Computed values

Calculations on Ti₂CaBaO₆ (I-42m) ((100) plane strained biaxially by +3.6%, remaining dimensions unchanged) with PBEsol yield a direction-averaged in-plane stress σip (positive for tension) of 13.28 GPa. Calculations on CuPt₅Mn₆ (Pmmm) ((010) plane strained biaxially by -2.4%, remaining dimensions unchanged) with PBE (remark: doubtful) yield a direction-averaged in-plane stress σip (positive for tension) of -8.587 GPa. Calculations on Mo₄SeTe₇ (Pm) ((001) biaxial strain, ε = +3%) with rev-vdW-DF2 yield a direction-averaged in-plane stress σip (positive for tension) of 4.223 GPa. Calculations on Cu₂Ba₂PSb (P-6m2) ((0001) biaxial strain, ε = +2%) with PBEsol yield a direction-averaged in-plane stress σip (positive for tension) of 1.937 GPa. Calculations on GaIn₂ScO₆ (R3) ((0001) plane strained biaxially by +3%, remaining dimensions unchanged) with PBE yield a direction-averaged in-plane stress σip (positive for tension) of 11.08 GPa. With PBE, we obtain for Sn₂CuPt (Pnnm) ((001) biaxial strain, ε = +3%) (remark: doubtful) a direction-averaged in-plane stress σip (positive for tension) of 3.276 GPa. Calculations on NaLiTa2O6 (R3) (-3% biaxial strain in the (10-10) plane) with PBE yield a direction-averaged in-plane stress σip (positive for tension) of -8.453 GPa. With r2SCAN, we obtain for Al₈CuAg₃ (C222) ((001) plane strained biaxially by +1.6%, remaining dimensions unchanged) a direction-averaged in-plane stress σip (positive for tension) of 3.185 GPa. With PBEsol, we obtain for FeAl (Pm-3m) (+2% biaxial strain in the (110) plane, other dimensions held) (remark: doubtful) a direction-averaged in-plane stress σip (positive for tension) of 8.338 GPa. Calculations on HfZrO₄ (hafnium zirconate) (Pc) ((100) plane strained biaxially by +1.5%, remaining dimensions unchanged) with PBE yield a direction-averaged in-plane stress σip (positive for tension) of 6.546 GPa. Calculations on Ge2Sb2SeTe4 (Cm) (-4.5% biaxial strain in the (010) plane) with PBEsol yield a direction-averaged in-plane stress σip (positive for tension) of -5.250 GPa. Calculations on Pb₃Sr (Pm-3m) ((001) plane strained biaxially by -3%, remaining dimensions unchanged) with PBEsol yield a direction-averaged in-plane stress σip (positive for tension) of -3.285 GPa. With PBE, we obtain for MgCdZnO3 (Cm) (+3% biaxial strain in the (001) plane, other dimensions held) a direction-averaged in-plane stress σip (positive for tension) of 6.136 GPa. With rigid-ion Morse (force field), we obtain for SnSiO₄ (C2) ((001) biaxial strain, ε = -3%) (remark: doubtful: it relaxed to a cell whose proportions differ from the given one's by over 8%) a direction-averaged in-plane stress σip (positive for tension) of -1.418 GPa. With r2SCAN, we obtain for MgZnHf2O6 (R3) (-2.4% biaxial strain in the (0001) plane, other dimensions held) a direction-averaged in-plane stress σip (positive for tension) of -12.68 GPa. With r2SCAN, we obtain for Nb₃TiCN₃ (P4/mmm) ((001) biaxial strain, ε = +1%) a direction-averaged in-plane stress σip (positive for tension) of 5.679 GPa.